When Ti2Mo3Mn6In (space group #71) is calculated with DFT (r2SCAN), the largest atomic magnetic moment is 3.15 μ_B, the magnetization is 0.74 T and the absolute value of the spin polarization at EF is 13 %.

We ran r2SCAN+U on CuNiCoFeO4 (space group #61) and found that its largest atomic magnetic moment is 3.86 μ_B, its magnetization is 0.00 T and its energy gain of the FM state over the most stable alternative spin configuration is -69 meV per magnetic atom.

In experiments on CrS (C2/c), the ordered moment is 3.4 μB (for Cr, 77 K). When CrS (space group Fm-3m) is calculated with DFT (r2SCAN), the largest atomic magnetic moment is 3.46 μ_B, the magnetization is 0.00 T, the absolute value of the spin polarization at EF is 0.00 % and the energy gain of the FM state over the most stable alternative spin configuration is -72 meV per magnetic atom.

We ran DFT (r2SCAN) on MnHf2TaN5 (space group #2) and found that its largest atomic magnetic moment is 3.77 μ_B and its energy gain of the FM state over the most stable alternative spin configuration is -154 meV per magnetic atom.

We ran DFT (r2SCAN) on HfCuAg2 (space group #75) (remark: the magnetic order is undecided) and found that its largest atomic magnetic moment is 0.09 μ_B, its magnetization is 0.01 T, its absolute value of the spin polarization at EF is 5 % and its energy gain of the FM state over the most stable alternative spin configuration is 1 meV per magnetic atom.

We ran r2SCAN+rVV10 on FeNbTe2 (space group #53) (remark: the magnetic order is undecided) and found that its largest atomic magnetic moment is 2.52 μ_B, its magnetization is 0.26 T, its absolute value of the spin polarization at EF is 16 % and its energy gain of the FM state over the most stable alternative spin configuration is 0.0 meV per magnetic atom.

Experimentally, AgF2 (orthorhombic, Pbca) has an ordered moment of 0.66 μB (for Ag, 4.2 K). When silver(II) fluoride (AgF2) (space group #92) is calculated with DFT (r2SCAN), the largest atomic magnetic moment is 0.51 μ_B, the magnetization is 0.00 T and the energy gain of the FM state over the most stable alternative spin configuration is -28 meV per magnetic atom.

We ran r2SCAN+U on IrWO6 (space group #148) and found that its largest atomic magnetic moment is 0.63 μ_B, its magnetization is 0.00 T, its absolute value of the spin polarization at EF is 0.00 % and its energy gain of the FM state over the most stable alternative spin configuration is -82 meV per magnetic atom.